Simulation summary

- Fe7Ni5 in Cmmm: r²SCAN formation enthalpy -0.04 eV/atom
- orthorhombic perovskite bismuth indate in Pna2_1: HSEsol formation enthalpy -1.41 eV/atom
- ZnAl4ON4 in R3m: r²SCAN formation enthalpy -1.63 eV/atom
- GdFeCoNi3 in Amm2: r²SCAN formation enthalpy -0.19 eV/atom
- Ba7Cd2Zn4Hf4O21 in Cmmm: r²SCAN formation enthalpy -2.78 eV/atom
- Al5Nb3O12 in P6_3/m: r²SCAN formation enthalpy -2.96 eV/atom
- Pa2Ni2In in P4/mbm: r²SCAN formation enthalpy -0.40 eV/atom
- YTiO3 in Pca21: r2SCAN+U formation enthalpy -3.54 eV/atom
- TaWO2F4 in I4/m: r2SCAN+U formation enthalpy -2.79 eV/atom
- beta-trilithium vanadate: r2SCAN+rVV10 formation enthalpy -2.58 eV/atom
- MgCuSb in I-4c2: r²SCAN formation enthalpy -0.28 eV/atom
- BaLaVMoO6 in F-43m: r²SCAN formation enthalpy -2.90 eV/atom
- Rb2Pt2Ge in Immm: r²SCAN formation enthalpy -0.30 eV/atom
- ErCoH6 in R-3m: r²SCAN formation enthalpy -0.33 eV/atom
- Ni2GaAl in P-6m2: r²SCAN formation enthalpy -0.46 eV/atom
- lithium chromite in Fd-3m: r2SCAN+U formation enthalpy -2.41 eV/atom
- AuInSiTe4 in I-4: r²SCAN formation enthalpy -0.21 eV/atom
- CaOs3PtSb12 in R-3: r²SCAN formation enthalpy -0.30 eV/atom
- ordered VFe2Ge0.5Si0.5 in R-3m: r²SCAN formation enthalpy -0.25 eV/atom
- Ni7Be in Fm-3m: r²SCAN formation enthalpy -0.07 eV/atom
- Y2PaFe2 in C2/c: r²SCAN formation enthalpy 0.03 eV/atom
- HfTaCo in P4/mbm: r²SCAN formation enthalpy -0.14 eV/atom
- ordered Mg0.5Cd0.5SnO3 in R3: HSE06 formation enthalpy -1.78 eV/atom
- NiPdRh2O6 in R3: r2SCAN+U formation enthalpy -0.94 eV/atom